Relaxed structures from a DFT study of N on As's site at the As core of the 30° Shockley partial in GaAs (F-43m)

They can include metastable forms and reference structures, such as a clean host or a free molecule. Learned potentials proposed many of the starting structures, and made any amorphous part.

The defect in the dipole's cell (As287Ga288N, charge -1, net moment 1 μB), relaxed in r2SCAN:
576
Lattice="21.4436 -19.6645 0.9696 20.3312 19.6645 -0.8532 0 0 16.0337" pbc="T T T"
As 12.495 9.399 -0.36
Ga 28.727 10.253 -0.28
As 17.18 6.118 -0.185
As 24.15 6.125 -0.152
Ga 19.503 6.932 -0.151
Ga 26.457 6.947 -0.203
As 19.488 9.388 -0.163
As 26.431 9.402 -0.205
Ga 14.828 10.209 -0.233
Ga 21.806 10.207 -0.155
As 14.859 12.672 -0.205
Ga 17.225 3.662 -0.118
Ga 24.211 3.671 -0.099
As 21.819 12.662 -0.118
Ga 17.192 13.484 -0.13
Ga 24.133 13.485 -0.144
As 24.175 15.937 -0.072
Ga 22.01 0.396 0.042
As 17.261 15.941 -0.043
Ga 19.596 16.773 -0.014
Ga 15.007 0.389 0.072
Ga 26.858 -2.86 0.234
As 12.683 -0.428 0.179
Ga 12.915 -2.868 0.259
As 31.645 -3.586 0.393
Ga 10.679 -6.123 0.505
Ga 31.625 -6.069 0.494
As 10.641 -3.673 0.547
As 8.39 -6.973 0.608
Ga 6.152 -2.898 0.725
Ga 34.004 -2.808 0.861
As 6.367 -0.453 0.936
Ga 4.084 0.407 0.992
As 41.24 -0.428 1.107
Ga 38.95 0.41 1.164
As 4.264 2.865 1.212
As 34.168 -0.365 1.28
Ga 6.631 3.633 1.307
As 6.658 6.107 1.385
Ga 34.491 3.75 1.506
As 34.526 6.193 1.535
Ga 8.991 6.923 1.554
Ga 11.33 10.251 1.615
As 11.313 2.68 1.696
As 32.192 2.996 1.675
As 13.649 6.066 1.72
Ga 29.907 7.005 1.672
As 29.889 9.445 1.696
Ga 13.651 3.579 1.795
Ga 27.676 3.681 1.848
As 27.621 6.138 1.79
Ga 15.982 6.907 1.802
As 15.988 9.375 1.783
As 22.971 9.398 1.844
Ga 18.316 10.197 1.838
Ga 25.283 10.229 1.808
As 25.295 12.687 1.844
As 18.413 2.851 1.904
As 25.378 2.855 1.908
Ga 20.73 3.666 1.916
As 20.676 6.121 1.86
Ga 22.991 6.942 1.852
As 18.342 12.658 1.875
Ga 20.665 13.482 1.895
As 23.209 -0.424 2.042
As 30.043 -0.408 1.952
Ga 18.519 0.4 2.047
Ga 25.511 0.401 2.005
As 20.727 15.939 1.979
Ga 23.052 16.77 1.961
As 16.206 -0.42 2.083
As 18.742 -16.791 2.21
Ga 21.058 -15.965 2.179
As 21.036 -3.689 2.185
Ga 16.364 -2.87 2.204
Ga 23.349 -2.875 2.187
Ga 11.202 0.189 2.161
As 21.115 -13.508 2.253
Ga 16.5 -12.668 2.311
Ga 23.437 -12.694 2.265
As 16.502 -10.218 2.332
As 23.455 -10.235 2.29
Ga 18.811 -9.406 2.289
Ga 25.781 -9.425 2.334
As 18.785 -6.954 2.269
As 25.77 -6.966 2.305
Ga 14.137 -6.129 2.342
Ga 21.098 -6.142 2.254
As 14.066 -3.68 2.285
As 28.052 -3.681 2.282
Ga 30.373 -2.822 2.319
Ga 28.094 -6.138 2.376
Ga 32.172 0.654 2.375
As 30.452 -10.263 2.482
Ga 11.863 -9.4 2.455
As 11.837 -6.95 2.48
As 32.796 -6.935 2.534
Ga 9.512 -2.557 2.525
N 9.538 -0.654 2.499
Ga 7.271 -6.127 2.631
As 7.301 -3.672 2.704
Ga 35.138 -6.151 2.757
As 35.195 -3.692 2.843
Ga 7.893 0.218 2.848
Ga 37.554 -2.891 2.939
As 2.892 -0.43 2.962
Ga 0.598 0.413 3.026
As 37.799 -0.437 3.148
Ga 35.515 0.366 3.245
As 7.848 2.724 3.283
As 35.622 2.856 3.458
Ga 10.152 3.602 3.609
As 10.167 6.08 3.595
Ga 33.375 7.004 3.555
As 12.497 9.401 3.646
Ga 31.083 3.85 3.688
As 31.049 6.265 3.678
Ga 12.491 6.925 3.695
Ga 28.734 10.234 3.721
As 14.896 2.831 3.836
As 28.84 2.862 3.84
As 17.176 6.112 3.821
Ga 26.461 6.95 3.799
As 19.487 9.386 3.843
As 26.431 9.402 3.799
Ga 14.826 10.216 3.774
As 14.851 12.68 3.804
As 21.907 2.849 3.928
Ga 17.222 3.656 3.885
Ga 24.211 3.668 3.905
As 24.155 6.123 3.853
Ga 19.5 6.93 3.855
Ga 21.806 10.207 3.851
As 21.821 12.663 3.887
Ga 17.184 13.486 3.881
Ga 24.136 13.49 3.862
As 24.183 15.944 3.945
As 19.735 -0.421 4.041
Ga 22.036 0.397 4.03
Ga 28.911 0.381 3.975
As 17.244 15.943 3.974
Ga 19.576 16.773 3.994
As 12.656 -0.454 4.141
As 26.625 -0.424 4.052
Ga 14.979 0.384 4.059
As 22.206 -16.788 4.174
Ga 17.586 -15.966 4.231
Ga 24.541 -15.97 4.186
As 17.558 -3.69 4.201
As 24.529 -3.697 4.215
Ga 19.86 -2.872 4.173
Ga 26.846 -2.869 4.249
As 17.643 -13.507 4.297
As 24.597 -13.511 4.269
Ga 19.955 -12.688 4.264
Ga 26.933 -12.704 4.337
As 19.968 -10.231 4.289
Ga 15.344 -9.404 4.344
Ga 22.285 -9.417 4.288
As 15.316 -6.957 4.327
As 22.266 -6.961 4.267
Ga 24.587 -6.151 4.292
Ga 17.621 -6.14 4.272
Ga 12.909 -2.883 4.315
As 13.04 -10.222 4.425
As 26.957 -10.237 4.353
As 29.3 -6.937 4.407
As 31.661 -3.584 4.398
Ga 29.288 -9.412 4.459
Ga 10.661 -6.105 4.483
Ga 31.631 -6.068 4.499
As 10.605 -3.638 4.484
As 8.386 -6.986 4.612
Ga 6.163 -2.88 4.745
As 6.446 -0.43 4.828
Ga 34.043 -2.845 4.854
Ga 4.127 0.405 4.94
Ga 32.256 0.65 4.859
As 41.181 -0.426 5.121
Ga 38.888 0.412 5.199
As 4.267 2.863 5.209
As 34.382 -0.43 5.275
Ga 6.631 3.626 5.259
As 6.659 6.103 5.365
Ga 34.512 3.755 5.48
As 34.534 6.195 5.536
As 32.228 2.975 5.636
Ga 8.987 6.924 5.559
Ga 11.329 10.251 5.622
As 11.377 2.772 5.705
As 13.673 6.105 5.731
Ga 29.901 7.008 5.71
As 29.888 9.443 5.714
Ga 13.705 3.637 5.81
Ga 27.666 3.683 5.826
As 27.615 6.138 5.797
Ga 16.002 6.929 5.811
As 15.997 9.39 5.788
Ga 18.323 10.204 5.844
Ga 25.268 10.197 5.816
As 30.24 -0.351 5.946
As 18.424 2.85 5.905
As 25.37 2.853 5.915
Ga 20.736 3.664 5.921
As 20.675 6.117 5.865
Ga 22.988 6.931 5.856
As 22.959 9.383 5.851
As 25.26 12.645 5.855
As 18.345 12.661 5.879
Ga 20.666 13.484 5.899
As 16.272 -0.427 6.03
Ga 18.565 0.399 6.023
Ga 25.475 0.399 6.039
As 20.72 15.941 5.98
Ga 23.036 16.78 5.96
As 23.184 -0.427 6.061
As 18.726 -16.788 6.221
Ga 21.046 -15.962 6.187
As 21.033 -3.69 6.192
Ga 16.401 -2.876 6.201
Ga 23.344 -2.877 6.196
Ga 11.613 0.351 6.235
As 21.108 -13.505 6.261
Ga 16.505 -12.666 6.315
Ga 23.431 -12.686 6.27
As 16.502 -10.218 6.339
As 23.454 -10.228 6.297
Ga 18.812 -9.407 6.297
Ga 25.782 -9.416 6.343
As 18.785 -6.955 6.278
As 25.776 -6.955 6.313
Ga 14.158 -6.166 6.342
Ga 21.096 -6.143 6.263
As 14.118 -3.72 6.277
As 28.073 -3.66 6.286
Ga 30.4 -2.784 6.317
Ga 11.873 -9.434 6.437
As 11.859 -6.995 6.426
Ga 28.104 -6.123 6.382
As 30.451 -10.262 6.49
As 32.792 -6.935 6.544
Ga 7.23 -6.208 6.641
Ga 9.538 -3.014 6.622
As 7.232 -3.774 6.724
Ga 35.132 -6.149 6.775
As 35.179 -3.689 6.878
As 2.888 -0.419 6.917
Ga 37.532 -2.878 6.957
Ga 0.599 0.415 6.994
Ga 7.347 0.404 6.968
As 37.716 -0.417 7.198
As 9.519 -0.627 7.274
Ga 35.419 0.448 7.333
As 7.767 2.829 7.308
As 35.602 2.908 7.481
Ga 10.153 3.59 7.627
As 10.156 6.075 7.603
Ga 33.373 6.989 7.562
Ga 31.084 3.726 7.675
As 31.069 6.178 7.677
Ga 12.487 6.929 7.704
As 12.495 9.405 7.654
Ga 28.724 10.223 7.733
As 14.945 2.847 7.842
As 28.81 2.883 7.838
As 17.193 6.128 7.83
Ga 26.454 6.934 7.811
As 26.426 9.384 7.809
Ga 14.829 10.213 7.781
As 14.857 12.675 7.81
Ga 28.993 0.438 7.911
As 21.907 2.847 7.938
Ga 17.255 3.676 7.893
Ga 24.211 3.667 7.915
As 24.148 6.119 7.863
Ga 19.512 6.938 7.863
As 19.488 9.391 7.853
Ga 21.805 10.205 7.86
As 21.808 12.659 7.897
Ga 17.189 13.486 7.885
Ga 24.118 13.476 7.871
As 24.142 15.928 7.948
As 26.689 -0.412 8.031
Ga 22.02 0.394 8.049
As 17.253 15.943 7.972
Ga 19.584 16.776 8.001
As 12.965 -0.465 8.126
As 19.723 -0.421 8.059
Ga 15.207 0.405 8.051
As 22.203 -16.788 8.175
Ga 17.584 -15.958 8.246
Ga 24.536 -15.963 8.184
As 17.564 -3.692 8.215
As 24.535 -3.688 8.222
Ga 19.864 -2.872 8.186
As 17.639 -13.5 8.309
As 24.594 -13.507 8.27
Ga 19.952 -12.684 8.274
Ga 26.934 -12.715 8.331
As 19.967 -10.227 8.3
Ga 22.285 -9.413 8.298
As 15.317 -6.97 8.342
As 22.268 -6.956 8.276
Ga 17.62 -6.145 8.283
Ga 24.59 -6.144 8.3
Ga 12.988 -2.925 8.294
Ga 26.855 -2.86 8.25
As 13.031 -10.23 8.435
As 26.957 -10.244 8.356
Ga 15.34 -9.419 8.357
As 29.295 -6.936 8.416
As 31.645 -3.584 8.41
Ga 29.285 -9.411 8.465
Ga 10.733 -6.31 8.484
Ga 31.625 -6.067 8.509
As 10.76 -3.904 8.492
As 8.394 -7.011 8.617
Ga 6.11 -2.908 8.745
Ga 34.005 -2.806 8.878
As 6.149 -0.437 8.908
Ga 3.914 0.434 8.992
As 41.228 -0.425 9.116
Ga 38.94 0.411 9.178
As 4.229 2.879 9.227
As 34.173 -0.363 9.298
Ga 6.594 3.674 9.296
As 6.643 6.135 9.391
Ga 34.49 3.755 9.526
As 34.523 6.199 9.56
Ga 8.986 6.929 9.569
Ga 11.33 10.255 9.631
As 11.432 2.807 9.694
As 32.191 2.997 9.693
As 13.69 6.128 9.733
Ga 29.906 6.992 9.689
As 29.892 9.428 9.711
As 9.594 -0.633 9.806
Ga 13.746 3.669 9.808
As 27.618 6.13 9.808
Ga 16.016 6.944 9.819
As 16.002 9.401 9.8
Ga 25.272 10.201 9.823
As 18.433 2.854 9.92
As 25.374 2.852 9.926
Ga 20.741 3.669 9.932
Ga 27.673 3.675 9.866
As 20.679 6.121 9.876
Ga 22.991 6.934 9.869
As 22.962 9.387 9.86
Ga 18.327 10.211 9.855
As 18.342 12.668 9.892
As 25.268 12.65 9.855
Ga 20.662 13.485 9.912
As 30.043 -0.407 9.97
Ga 25.505 0.399 10.025
As 20.711 15.94 9.996
Ga 23.027 16.771 9.977
As 16.308 -0.423 10.095
As 23.201 -0.423 10.065
Ga 11.78 0.391 10.059
Ga 18.591 0.404 10.067
As 18.734 -16.789 10.225
Ga 21.048 -15.961 10.193
As 21.036 -3.687 10.205
Ga 16.417 -2.876 10.221
Ga 23.348 -2.875 10.207
As 21.11 -13.505 10.268
Ga 16.499 -12.669 10.332
Ga 23.432 -12.689 10.279
As 23.451 -10.232 10.305
Ga 18.809 -9.407 10.309
Ga 25.779 -9.423 10.348
As 18.784 -6.954 10.291
As 25.768 -6.964 10.321
Ga 21.097 -6.141 10.273
As 14.131 -3.719 10.304
As 28.05 -3.679 10.299
Ga 30.372 -2.821 10.336
As 16.499 -10.219 10.355
Ga 14.164 -6.169 10.359
Ga 28.093 -6.136 10.393
Ga 9.569 -3.026 10.427
Ga 32.174 0.655 10.393
As 30.451 -10.258 10.497
Ga 11.884 -9.462 10.475
As 11.878 -7.031 10.492
As 32.796 -6.932 10.55
Ga 7.241 -6.202 10.638
As 7.257 -3.76 10.695
Ga 35.139 -6.149 10.774
Ga 7.504 0.392 10.801
As 35.195 -3.69 10.861
Ga 37.553 -2.889 10.958
As 2.829 -0.429 10.995
Ga 0.55 0.417 11.056
As 37.805 -0.435 11.172
Ga 35.519 0.368 11.267
As 7.81 2.815 11.287
As 35.621 2.858 11.479
Ga 10.181 3.592 11.622
As 10.166 6.077 11.603
Ga 33.374 7.007 11.589
Ga 31.083 3.85 11.709
As 31.048 6.265 11.701
Ga 12.494 6.934 11.71
As 12.497 9.409 11.663
Ga 28.735 10.22 11.736
As 17.191 6.127 11.839
Ga 26.46 6.945 11.818
As 26.43 9.394 11.816
Ga 14.829 10.221 11.792
As 14.851 12.685 11.823
As 14.934 2.854 11.854
As 28.839 2.863 11.859
Ga 17.25 3.673 11.904
Ga 24.21 3.666 11.926
As 24.154 6.12 11.872
Ga 19.511 6.938 11.873
As 19.492 9.393 11.861
Ga 21.809 10.209 11.869
As 21.82 12.665 11.903
Ga 17.186 13.489 11.901
Ga 24.134 13.485 11.876
As 24.182 15.942 11.947
Ga 28.91 0.381 11.994
As 21.906 2.849 11.951
As 17.244 15.946 11.995
Ga 19.576 16.775 12.02
As 12.838 -0.448 12.117
As 19.735 -0.418 12.093
As 26.622 -0.423 12.071
Ga 15.117 0.406 12.065
Ga 22.036 0.397 12.065
As 22.189 -16.786 12.191
Ga 24.52 -15.958 12.204
As 17.567 -3.688 12.237
As 24.527 -3.697 12.235
Ga 19.868 -2.87 12.201
Ga 17.586 -15.965 12.251
As 17.643 -13.506 12.318
As 24.589 -13.502 12.287
Ga 19.955 -12.688 12.284
As 19.967 -10.23 12.31
Ga 22.285 -9.417 12.308
As 22.265 -6.961 12.287
Ga 24.587 -6.152 12.311
Ga 17.623 -6.14 12.299
Ga 12.956 -2.903 12.294
Ga 26.845 -2.868 12.268
Ga 26.924 -12.694 12.354
As 26.954 -10.23 12.369
Ga 15.343 -9.407 12.372
As 15.318 -6.959 12.364
As 29.3 -6.935 12.424
As 31.661 -3.583 12.416
As 13.038 -10.218 12.476
Ga 29.288 -9.411 12.476
Ga 10.699 -6.191 12.481
Ga 31.631 -6.068 12.517
As 10.678 -3.746 12.467
As 8.394 -7.003 12.62
Ga 6.167 -2.899 12.741
Ga 34.044 -2.845 12.872
As 6.391 -0.437 12.858
Ga 32.257 0.649 12.878
Ga 4.077 0.409 12.962
As 41.184 -0.426 13.168
Ga 38.89 0.411 13.231
As 4.254 2.866 13.22
As 34.383 -0.43 13.294
Ga 6.608 3.659 13.283
As 6.653 6.125 13.387
Ga 34.513 3.756 13.504
As 34.535 6.197 13.565
Ga 8.992 6.92 13.575
Ga 11.33 10.251 13.642
As 11.401 2.822 13.712
As 32.229 2.975 13.656
As 13.683 6.126 13.744
Ga 29.902 7.016 13.731
As 29.887 9.455 13.739
Ga 13.724 3.667 13.819
Ga 27.667 3.686 13.846
As 27.616 6.143 13.818
Ga 16.01 6.94 13.827
As 16.002 9.398 13.807
Ga 25.269 10.198 13.832
As 18.418 2.851 13.934
As 25.371 2.855 13.936
Ga 20.733 3.663 13.944
As 20.674 6.117 13.886
Ga 22.987 6.931 13.876
As 22.959 9.384 13.869
Ga 18.329 10.21 13.863
As 25.262 12.645 13.866
As 18.352 12.666 13.898
Ga 20.674 13.488 13.919
As 30.241 -0.351 13.963
As 20.735 15.944 13.997
Ga 23.058 16.78 13.978
As 16.229 -0.416 14.115
As 23.184 -0.426 14.09
Ga 11.678 0.406 14.081
Ga 18.537 0.401 14.078
Ga 25.475 0.401 14.062
As 18.727 -16.789 14.242
Ga 21.046 -15.962 14.212
As 21.033 -3.69 14.22
Ga 16.389 -2.866 14.227
Ga 23.344 -2.877 14.219
As 21.109 -13.506 14.282
Ga 16.506 -12.665 14.338
Ga 23.432 -12.687 14.295
As 23.455 -10.229 14.317
Ga 18.812 -9.406 14.32
As 18.784 -6.954 14.304
As 25.778 -6.957 14.332
Ga 21.096 -6.142 14.285
As 14.099 -3.696 14.308
As 28.074 -3.661 14.303
Ga 30.401 -2.785 14.334
As 16.502 -10.215 14.367
Ga 25.784 -9.419 14.365
Ga 14.144 -6.145 14.368
Ga 28.105 -6.124 14.4
As 9.524 -0.616 14.366
As 30.453 -10.265 14.506
Ga 11.863 -9.394 14.487
As 11.836 -6.943 14.504
Ga 9.536 -3.01 14.526
As 32.792 -6.935 14.563
Ga 7.233 -6.211 14.647
As 7.24 -3.78 14.717
Ga 35.133 -6.149 14.795
As 35.18 -3.689 14.897
Ga 37.534 -2.88 14.979
As 2.936 -0.422 14.977
Ga 0.634 0.411 15.037
Ga 7.454 0.421 14.984
As 37.716 -0.419 15.224
As 7.776 2.845 15.307
Ga 35.419 0.445 15.353
As 35.605 2.903 15.499
As 10.157 6.066 15.618
Ga 33.369 7.004 15.586
Ga 10.151 3.577 15.661
Ga 31.085 3.731 15.693
As 31.069 6.184 15.696
Ga 12.483 6.921 15.725
Ga 28.996 0.44 15.928
As 14.903 2.838 15.864
As 28.812 2.885 15.856
As 26.695 -0.411 16.047
As 21.905 2.849 15.96
As 19.705 -0.42 16.096
As 22.214 -16.79 16.196
Ga 24.549 -15.972 16.213
As 17.545 -3.684 16.243
As 24.539 -3.689 16.24
Ga 19.85 -2.871 16.209
Ga 17.587 -15.96 16.266
As 17.643 -13.502 16.328
As 24.601 -13.513 16.293
Ga 19.955 -12.686 16.294
As 19.971 -10.229 16.318
Ga 22.288 -9.414 16.317
As 22.272 -6.959 16.294
Ga 17.61 -6.137 16.304
Ga 24.593 -6.145 16.318
Ga 26.94 -12.721 16.367
As 26.96 -10.249 16.38
Ga 15.334 -9.402 16.378
As 15.303 -6.951 16.368
As 29.296 -6.94 16.433
As 13.025 -10.21 16.469
Ga 29.288 -9.416 16.484
